First-principles data

Crystal; Case; Functional; Remark; Result
interstitial C defect in the near-interface region of an Al2O3/4H-SiC(0001) stack; 0.7 Å into the amorphous Al2O3 from interface 1, the Si face, (0001), of 4H-SiC against Al2O3, bonded to 1 C + 3 Si at charge +2, bonded to 4 Si at charge -2; HISS; "one site in one model; includes a wider rearrangement of the stack; the defect moves or rebonds away from this site; not converged with the cell's size; its depth differs with its charge; the same calculation in HSE06 missed its lab check"; effective correlation energy U (negative for negative-U behavior), charge state 0 1.07 eV
the reaction CH4* → CH3* + H* on Ru/Si-terminated CsCl-type RuSi(110) precovered with 8.2 CH3 per nm²; 0.97 nm² cell; harmonic transition-state theory on optB88-vdW//rev-vdW-DF2; "the same calculation in rev-vdW-DF2 missed its lab check on clean surfaces' barriers; the barrier may be too high, as the path starts above the reactants' lowest state; the surface itself rearranges; the layer rearranges into a higher form than its reference, and a lower one may exist"; log10(reaction probability per collision from the gas) at 300 °C, site blocking by the layer ignored -18.4
amorphous multicomponent oxide with In, Ga and Zn cations in a mole ratio of 1:4:1; "Zn atom (neighbours O at 1.94, 2.01 and 2.03 Å; H at 1.62 Å; nearest metal Ga at 2.92 Å; 1.57 Å from the defect) at an O vacancy holding one H (charge +1; as H on metal; the missing O was bonded to 2 Ga and 1 Zn; nearest metals Zn at 1.6 Å, Ga at 1.7 Å, Ga at 3.1 Å, Ga at 3.1 Å and Ga at 3.3 Å)"; HSE06 on r²SCAN geometries; "such values missed their lab check; a learned potential made the glass"; "C_Q (e²qQ/h) of ⁶⁷Zn 20.3 MHz; asymmetry parameter of the nuclear quadrupole interaction 0.41"
C diffusing along the (11-23)[1-100] STGB of hcp Ru; -; RPBE; the same calculation in r2SCAN missed its lab check; "energy of substitutional C above the most favourable C configuration there 1.40 eV; energy of the C interstitial relative to the lowest-energy C configuration there 0.00 eV"